Computed values

a superlattice of alternating (001) layers of rock-salt MgO and ZnO (3 and 1 cation planes in turn, stress-free, space group P4/mmm) was studied in r²SCAN+rVV10 (remark: not checked against measurements), where its avg. bond distance for Mg equals 2.101 Å, its shortest bond distance involving magnesium equals 2.079 Å, its effective co-ordination number of magnesium equals 6, its largest magnesium shift from the ideal position equals 0.00 Å, its avg. bond distance for Zn equals 2.111 Å and its shortest bond distance involving zinc equals 2.104 Å.
Within r²SCAN+rVV10, wurtzite AlN with Mg on 8.33% of the cation sites and Si on 8.33% of the cation sites ((0001) film at +2% biaxial strain, one quasi-random Al40Mg4Si4N48 cell) is found to have a mean bond length of magnesium atoms of 2.048 Å.